Computed values

Ge3Te4 (R-3m, No. 166) / r²SCAN+D4 / exfoliation energy 18.8 meV/Å² / exfoliation energy without the dispersion term 7.3 meV/Å²